First-principles data

According to r2SCAN+rVV10, a C atom (in C6H17HfN2O; bonded to 2 H, N and C; C-N 1.49 Å, C-C 1.52 Å) of the adsorbed product of the step O-Hf(NEtMe)3* + H2O → O-Hf(NEtMe)2(OH)* + HNEtMe (earlier: Hf(NEtMe)4 binds at O-H and loses NEtMe as HNEtMe) on OH-terminated amorphous InGaZnO4 (6.9 OH nm⁻²) (surface coverage 0.86 nm⁻²) (remark: one small patch, and a learned potential made the glass; the surface is metastable, as it has a lower form; the product may have lower forms) has a d_min(C–H) of 1.09 angstrom, a longest C–H bond length of 1.10 angstrom and a height along the surface normal, measured from the adsorbate-free slab's topmost heavy atom of 1.5 angstrom.

At the HSE06-D3(BJ)//r2SCAN+rVV10 level, the etch step (*Si)2(*SiH)Si• + FNO(g) → (*Si)2(*SiH)SiF + NO(g) (the dangling bond taking F from FNO) on Si(100)(2×1) with two H atoms per dimer (one on each Si) (in-plane cell area of 1.18 nm²) (remark: this method missed its lab check on barriers; no saddle was found; other bonds change too; semilocal DFT tends to lower or remove radicals' barriers) shows an overall energy barrier (largest increase from any state to a subsequent one, including desorption) of 1.46 eV.

At the PBEsol ΔSCF on HSE06 geometries level, an O atom (bonded to 2 Si at 1.60 to 1.73 Å with an angle of 137°; 3.7 Å from the defect's centre; 0.2 Å into the amorphous SiO2 from the interface) at a regular Si-Si bond with added H (charge -1; 0.3 Å into the amorphous SiO2 from the interface) in a stack of Si(001) with an overlayer of SiO2 (remark: atoms' shifts narrowly missed their lab check; one small model of the interface; the passivant doesn't stay bonded at the defect) shows a core-level shift (CLS) of O 1s from its mean binding energy inside the pristine (defect-free) amorphous SiO2 of -2.14 eV, an initial-state part of ΔE_B(O 1s) w.r.t. the mean E_B of interior sites in amorphous SiO2 with the defect absent of -0.88 eV and a ΔBE(O 1s), final-state component, w.r.t. avg. BE inside defect-free a-SiO2 of -1.26 eV.

At the G0W0@ωB97X-D3(BJ)//ωB97X-D3(BJ) level, gaseous PMe2(OSiMe3) (name: dimethyl(trimethylsiloxy)phosphine) shows an ionization energy of occupied level 1, counted from the highest, degenerate levels grouped of 8.5 eV, an ionization energy of occupied level 2, counted from the highest, degenerate levels grouped of 10.3 eV, an ionization energy of occupied level 3, counted from the highest, degenerate levels grouped of 10.8 eV, an ionization energy of occupied level 4, counted from the highest, degenerate levels grouped of 11.4 eV, an ionization energy of occupied level 5, counted from the highest, degenerate levels grouped of 12.7 eV and an ionization energy of occupied level 6, counted from the highest, degenerate levels grouped of 12.9 eV.

At the rev-vdW-DF2//r2SCAN+rVV10 level, the reaction PH3(g) → PH2* + H* (dissociative adsorption; PH2 goes to the Si atom and H to the Ge atom) at the two atoms of one dimer (bare Si and bare Ge) on clean Si0.5Ge0.5(001)-(2×1), coherently strained to the Si lattice constant (−2.0%) (surface supercell of 2.36 nm²) (remark: not checked against measurements; one random arrangement of the alloy) shows an adsorption energy before reaction (negative if bound) of -1.06 eV and a reaction energy from separated reactants to product of -1.49 eV.

According to r2SCAN+rVV10 on r2SCAN geometries, Ti interstitial in a-AlN (energetically preferred site of each cell, arithmetic mean over cells) (remark: not checked against measurements; a learned potential made the glass; an electronic state is unsure) has an ε(2+/+) − E_v of 1.25 eV and an ε(+/0) − E_v of 2.07 eV.

According to DFT (r2SCAN), an O atom (bonded to 3 Ga; 3.74 Å from the defect) at interstitial H (charge -1; as H on metal; nearest metals Ga at 1.7 Å, Zn at 1.7 Å, Ga at 3.0 Å, Ga at 3.1 Å and Ga at 3.2 Å) in amorphous Ga-Zn oxide (Ga:Zn = 5:1) (remark: not checked against measurements; a learned potential made the glass; usually not the lowest form at this charge; includes a lasting rearrangement of the glass; without the cell's charged background, about 0.2 eV higher per unit of positive charge; with the core hole its sign may differ) has an initial-state chemical shift of the O 1s binding energy from its mean in the defect-free film of -0.26 eV and an O 1s binding energy shift in the initial-state approximation, relative to the same atom without the defect of -0.03 eV.

At the DFT-PBEsol level, tetragonal (P42/nmc) HfO2:Li with Li at a cation-site fraction of 6.25% and compensating V_O at an O-site fraction of 4.69% (zero pressure, one Hf30Li2O61 SQS) (remark: the same calculation in r2SCAN+rVV10 missed its lab check; the tetragonal cell is distorted, and is tetragonal only on average) shows a relative energy with respect to the ferroelectric Pca2_1 phase of -32.2 meV per formula unit.

At the HSE06 on r2SCAN+rVV10 geometries level, polar orthorhombic (Pca21) HfO2 with Ba on 6.25% of the cation sites and Ta on 12.5% of the cation sites (stress-free, one quasi-random Hf26Ta4Ba2O64 cell, uniform polarization reversal with the polar and spacer layers swapping roles) (remark: not checked against measurements; may be too low, as this method's own top may lie elsewhere) shows a ferroelectric switching barrier of 7.4 meV per formula unit.

At the CCSD(T)//ωB97X-D3(BJ) level, the gas-phase dissociative ionization e⁻ + AlCl2(NMe2) → AlCl2 + NMe2⁺ (rearranged) + 2 e⁻ (remark: not checked against measurements) shows a 0 K thermochemical limit for the reaction of 9.81 eV.

According to HSE06 on r2SCAN geometries, an O atom (bonded to 1 Ga and 2 Zn; 2.52 Å from the defect) at an O vacancy (charge 0; the missing O was bonded to 4 Zn; nearest metals Zn at 1.7 Å, Zn at 1.8 Å, Zn at 2.0 Å, Zn at 3.1 Å and Zn at 3.3 Å) in amorphous ternary oxide containing gallium and zinc in a mole ratio of 1 to 2 (remark: such values missed their lab check; a learned potential made the glass) has an oxygen-17 quadrupolar coupling C_Q of 4.27 MHz.

At the finite-field PBEsol level, those unreacted O-H bonds that were held in place (3 per cell) around the step O-SiMe3* + [AlMe2(OiPr)]2 → O-Al2Me3(OiPr)2* + SiMe4 (earlier: SiMe3(NMe2) binds at O-H and loses NMe2 as HNMe2) on α-cristobalite SiO2(101) with a single-silanol density of 4.9 nm⁻² (simulation cell of 1.6 nm²) (remark: not checked against measurements; the product may have lower forms; each bond is taken as a local mode) shows a ΣI_IR of their stretches (after the step, E ∥ surface normal) of 30 km/mol.

According to RPBE on rescaled PBEsol geometries, a free-standing wire, 1.91 nm across and running along [110], of CoAl (cobalt aluminide) in Pm-3m (102-atom Al51Co51 repeat unit) (remark: this method missed its lab check on elements' work functions) has a Φ of 4.18 eV.

According to PBEsol on HSE06 geometries, the Sc_Si–Cl_C center in 4H-silicon carbide (4H host, +1 charge state, spin-1/2 center at quasi-cubic C and Si sites, symmetry close to Cs) has a sum of C atomic spin populations of 0.27 electrons, a sum of Cl atomic spin populations of 0.02 electrons, a sum of Sc atomic spin populations of 0.00 electrons and a sum of Si atomic spin populations of 0.70 electrons.

According to PBE0-D3(BJ)/SMD//B3LYP-D4, the aqueous cleavage of the Si-O bond of SiF3-OTi(OH)3 (a cluster model of a silicate of Ti) by acid hydrolysis with H3O⁺ (3 further explicit waters, etchant at 1 mol/L, associative path) (remark: this method missed its lab check; the change with temperature is unreliable; the metal has fewer neighbors than in many solids, so may react far more easily than its film; the metal may hold too few waters; forms with a further bridge, which can be much lower, were left out) has a log10 of the Eyring rate constant per bond (s⁻¹) at 80 °C and 1 M etchant of 3.7 and a log10 of the Eyring rate constant per bond (s⁻¹) at 160 °C and 1 M etchant of 3.6.

At the DFT (r2SCAN) level, the S_Zn defect in sphalerite (zinc sulfide) (charge state +2) shows a QTAIM charge of a single S atom 0.8 Å away from the defect centre of -0.05 e, a QTAIM charge of a single S atom 1.5 Å away from the defect centre of 0.08 e, a QTAIM charge of a single S atom 2.9 Å away from the defect centre of -0.53 e, a partial charge q from Bader analysis of one S atom 3.1 Å away from the defect center, the lower in signed value of 2 types there of -0.80 e, a q_Bader(S) for one atom 3.1 Å from the defect center (higher of 2 distinct values at this distance) of -0.71 e and a mean QTAIM charge q(Zn) of 2 atoms 3.6 Å from the centre of the defect of 0.92 e.

At the DD-r2SCAN level, the S_N–O_N center in zincblende boron nitride (lowest-energy configuration for each charge state) (remark: the pair may not be bound; not checked against measurements) shows a relaxation volume in charge state +2 with the Fermi level at the valence band maximum of 10.1 Å^3, an Ω_rel for q = +2 with E_F at the conduction-band minimum of 11.3 Å^3, a minimum dE_f/dε over defect orientations for biaxial tensile strain in the (001) plane, q = +2, E_F at the VBM of -409 meV/%, a maximum dE_f/dε over defect orientations for biaxial tensile strain in the (001) plane, q = +2, E_F at the VBM of -399 meV/%, a strain derivative of the defect formation energy for uniaxial stress along [110] (tensile strain positive), charge state +2, E_F at the VBM, minimum over defect orientations of -215 meV/% and a strain coefficient of the formation energy (tension positive) for uniaxial loading along [110] with free lateral relaxation, most positive over orientations, charge +2, Fermi level at E_V of -188 meV/%.

According to DFT (r2SCAN), Pb substituting for Au at the Σ7 (321)[-111] symmetric tilt grain boundary in fcc Au (one Pb atom per 0.32 nm² of boundary, pulled along its normal at 0 K with the lateral lattice held, 44-site bicrystal 5.1 Å across at its narrowest with boundaries 12 Å apart, strain counted from the clean bicrystal's length, tension positive) has a tensile stress at 0% strain of -3.9 GPa, a tensile stress at 3% strain of 1.3 GPa, a tensile stress at 6% strain of 4.7 GPa, a tensile stress at 9% strain of 7.0 GPa, a tensile stress at 9.75% strain of 7.0 GPa and a tensile stress at 10.5% strain of 6.6 GPa.

At the ωB97M-V/SMD//B3LYP-D4 level, the second transition state in the aqueous cleavage of the Si-H bond of SiH2(OH)-H by water (3 further explicit waters, in pure water, associative path; at this point: Si-H breaks and H transfer) shows a Wiberg bond index (WBI) for the Si-H bond to the departing group of 0.38, a central Si atomic charge (IAO) of 1.24 e and a net atomic charge of the leaving H from IAO population analysis of -0.28 e.

At the DFT (r2SCAN) level, the Ir_Al defect in RuAl (ruthenium aluminide) in Pm-3m (Δμ_i ≤ 0 and vacancy E_f ≥ 0 as the only bounds on the rich limits, no limits from other compounds) (remark: not checked against measurements) shows an Ir impurity formation energy in the Ru-rich limit, referenced to bulk Ir of 0.63 eV and an Ir impurity formation energy in the Al-rich limit, referenced to bulk Ir of 2.06 eV.

At the r2SCAN ΔSCF on r2SCAN+rVV10 geometries level, a B atom (in BH2; bonded to 2 H, and to 3 Al of the surface) of the adsorbed product of the step BH3 → BH2* + H* on bare Al(111) surface (surface coverage 0.91 nm⁻²) (remark: not checked against measurements; the product may have lower forms) shows a B 1s BE shift from B with 3 bonded H neighbors in BH3 vapor (WF of the adsorbate-free surface added) of -6.42 eV, an initial-state B 1s binding energy shift (vs. B bound to 3 H in gaseous BH3, work function of the adsorbate-free surface added) of -0.95 eV and a final-state (FS) term of the B 1s CLS (ref. B bound to 3 H in BH3 gas, adsorbate-free surface WF added) of -5.47 eV.

At the DFT (r2SCAN) level, an ordered alloy with W on 1 of 8 Ti sites in TiN in Fm-3m (neutral Ti7WN8 cell of symmetry Fm-3m, in tension along [100], other stresses relaxed) shows a strain energy at 1% tensile strain of 1.8 meV atom⁻¹, a strain energy at 2.5% tensile strain of 10.2 meV atom⁻¹, a strain energy at 5% tensile strain of 36.6 meV atom⁻¹, a strain energy at 7.5% tensile strain of 74.3 meV atom⁻¹, a strain energy at 10% tensile strain of 118.8 meV atom⁻¹ and a strain energy at 12.5% tensile strain of 166.7 meV atom⁻¹.

At the ωB97M-V//ωB97X-D3(BJ) level, the protolysis of CpRh(C2H4)2 by CH3CH2OH in the gas phase, giving Rh(CH3CH2O)(C2H4)2 and cyclopentadiene shows an Eckart tunnelling correction κ for the highest-energy TS at 100 °C of 1, an Eckart tunnelling correction κ for the highest-energy TS at 200 °C of 1, an Eckart tunnelling correction κ for the highest-energy TS at 300 °C of 1 and an Eckart tunnelling correction κ for the highest-energy TS at 400 °C of 1.

At the DFT (r2SCAN) level, an SnS-type monolayer of Sn2SSe (Sn and S above, Sn and Se below) (in a form with the cell's two metals shifted opposite ways, on the polar form's lattice) (remark: not checked against measurements) shows a relative energy E_rel with the polar configuration as reference of 93.56 meV per 4-atom cell.

At the DFT (r2SCAN) level, an O vacancy with added S near the interface of amorphous Al2O3 on β-Ga2O3(-201) (1.1 Å from interface 1 on the amorphous Al2O3 side) (remark: one site in one model; a metastable level in HSE06; includes a wider rearrangement of the stack; the same calculation in HSE06 missed its lab check) shows an E(+2/+1) − E_V(β-Ga2O3) of 1.40 eV.

At the ωB97X-D3(BJ) level, the reactant complex of the gas-phase protolysis Pt(CH3)(cod)Cl + HCl → Pt(cod)Cl2 + CH4 (singlet; cod: 1,5-cyclooctadiene) shows a r_H–C (bond formed during the reaction) of 3.57 angstrom and a H-C Mayer bond order (bond formed by the reaction) of 0.00.

According to r2SCAN+rVV10, a surface O atom (bonded to H and Hf, and to Cr of the adsorbate; accepting an H bond from O; 0.1 Å above the adsorbate-free surface's top heavy atom) beside the adsorbed product of the step Cr(CO)6 → Cr(CO)5* + CO on hydroxylated monoclinic HfO2(-111), with 2.3 terminal OH and 2.3 bridging OH per nm² (coverage 0.76 per nm²) (remark: the product may have lower forms) has an O–H bond length of 0.97 angstrom, an O–Hf bond length of 2.15 angstrom, a surface–adsorbate O–Cr bond length of 2.17 angstrom and a hydrogen-bond distance to the H of the donor O–H group of 1.91 angstrom.

According to HISS, the Si_Al defect in alpha-alumina in R-3c (μ_tot(q = -1) = 0 μB, μ_tot(q = -2) = 1 μB) (remark: it has rearranged away from the named sites) has a configuration-coordinate difference ΔQ between the q = -1 and q = -2 equilibrium geometries of 3.63 amu^½ Å and a largest shift in atomic position between the relaxed -1 and -2 charge states of 0.42 angstrom.

At the RPBE//rev-vdW-DF2 level, CH3OH on Ru(10-15) in the presence of preadsorbed Cp (1.8 × 10¹⁴ cm⁻²) (A = 1.69 nm²) (remark: the same calculation in rev-vdW-DF2 missed its lab check on clean surfaces; the clean surface's cell may differ in width) shows a change in adsorption energy relative to the clean surface (positive = weaker binding) of 0.26 eV.

At the DFT (r2SCAN) level, Ta substituting for Al at the coincidence interface of NiAl(110) with O-terminated α-quartz SiO2(0001) (one solute atom per 1.74 nm², matched at 15:8 surface cells, rotated by 30°, SiO2 strained by 2.9% and 0.8%) (remark: not checked against measurements; an idealized interface, with no sites tried inside the SiO2; the partner has distorted; the fracture surfaces are metastable; the conductor would break within itself first; the bare oxygen-rich face may have a lower form) shows an E_seg,FS (substitutional site in bulk NiAl, solute on the NiAl fracture surface, negative if favourable) of -0.25 eV.

According to LAK with a full core hole on r2SCAN geometries, an O atom (neighbours Ga at 1.89 Å (which has 4 O), Ga at 1.91 Å (4 O), Ga at 1.92 Å (4 O), Zn at 2.41 Å (4 O)) in amorphous Ga-Zn oxide (Ga:Zn = 2:1) (defect-free, quenched sample 7, 1 eV broadening, energy scale calibrated to ZnO's measured peak) (remark: not checked against measurements; a learned potential made the glass) has a X-ray absorption cross section at the single peak of the oxygen K edge of 1.70 Mb.

According to HSE06 ΔSCF, a Si atom (bonded to 1 H at 1.48 Å and 4 N at 1.79 to 2.08 Å; bonded to the added H; 1.3 Å into the amorphous Si3N4 from the interface at the N face (000-1) of GaN) at interstitial H (charge -1; 1.0 Å into the amorphous Si3N4 from the interface at the N face (000-1) of GaN) in a stack of Si3N4/GaN (polar faces) (remark: atoms' shifts narrowly missed their lab check; one small model of the interface; the frozen core made Si's shifts 12% too large in test molecules) has a Si 2p chemical shift relative to the same atom in the absence of the defect of -1.26 eV.